Formula, Functional, Remark, Electron Schottky barrier [eV], Hole Schottky barrier [eV]
YSe(100) (Fm-3m)/SnO(001) (P4/nmm) contact, r2SCAN+rVV10 with HSE06 band edges, this method failed a lab check: a barrier's change between two metals on one substrate, -0.36, 0.60
3C-SiC(100) with a HfNi2Si2 overlayer, r2SCAN with HSE06 band edges, this method failed its lab check, 0.70, 1.52
"CaSi on Si(111), with segregated Ga", r2SCAN with HSE06 band edges, this method failed its lab check, 0.53, 0.59
Hf2Te(001) (C2/m)/ZrO2(110) (Fm-3m) contact, r2SCAN+rVV10 with HSE06 band edges, this method failed a lab check: a barrier's change between two metals on one substrate, 0.23, 4.77